{"compound": "bare θ-TaN(0001), ending in Ta", "system": "surface Ta atom (bonded to 3 N, and to 2 Cl of the adsorbate; level with the adsorbate-free surface's top heavy atom; one of 2 alike) beside reacted MoCl5 (split into Cl2Mo (on Ta) and 3 × Cl (on Ta)), θ = 1.12 nm⁻²", "method": "PBEsol ΔSCF on r²SCAN+rVV10 geometries", "remark": "its lab check passed, but had no case like this; the surface is metastable, as it has a lower form; other products may be lower", "ΔBE(Ta 4f7/2) vs. the substrate peak [eV]": -0.29}